DFT results

* ZnSnSSe (P3m1), ε_biax = +3% in the (0001) plane, all other strains zero: GW (G0W0@PBEsol) calculated bandgap 1.22 eV